Q: What does r²SCAN+U give for Cs<sub>2</sub>Pu<sub>2</sub>F<sub>7</sub> [Cmmm, no. 65]?
A: The worst-axis ρ<sub>0λ</sub> is 281 ×10⁻¹⁶ Ω m² and the current spin polarization is 68 %.

Task: estimate the DFT-r2SCAN result for Rb<sub>3</sub>IO<sub>5</sub> [Cmcm, no. 63] (remark: elastically unstable).
Answer: stiffness coefficient c<sub>44</sub> -1.0 GPa, stiffness coefficient c<sub>55</sub> 21.0 GPa and stiffness coefficient c<sub>66</sub> 18.7 GPa

Task: estimate the DFT-HSE06 result for Rb<sub>2</sub>MoO<sub>2</sub>F<sub>4</sub> [Ama2, no. 40].
Answer: calculated direct band gap 5.16 eV and calculated E<sub>gap</sub> with SO coupling 5.11 eV

Q: What does DFT-r2SCAN give for NiRh<sub>3</sub>Zn<sub>4</sub> [P4/mmm, no. 123]?
A: The colour parameter L* is 78, the a* is 1, the color parameter b* is 1 and the chroma in the CIE L*a*b* colour space is 2.

Task: estimate the r²SCAN+rVV10 result for Pd<sub>2</sub>S<sub>3</sub> [Pmmn, no. 59].
Answer: calculated E<sub>gap</sub> 0.2 eV

Task: estimate the DFT-r2SCAN result for Y<sub>2</sub>Pd<sub>5</sub>Ag [I4/mmm, no. 139].
Answer: colour parameter L* 79, a* -2, color parameter b* -2 and chroma in the CIE L*a*b* colour space 3

Task: estimate the DFT-r2SCAN result for La<sub>3</sub>NbO<sub>4</sub>S<sub>3</sub> [Pna2<sub>1</sub>, no. 33].
Answer: electron effective mass m<sub>e</sub>* along the c direction 14 m0, a-axis electron effective mass 17 m0 and electron m* (∥ b) 17 m0

Task: estimate the r²SCAN+rVV10 result for Cs<sub>3</sub>Y<sub>3</sub>HfS<sub>8</sub> [R-3m, no. 166].
Answer: E<sub>form</sub> -2.1 eV/atom